{"compound": "Co(0001) with adsorbed CH", "method": "rev-vdW-DF2", "nearest-neighbour C_ads–Co_surf distance [Å]": 1.86, "C-H bond length of the adsorbed species [Å]": 1.10}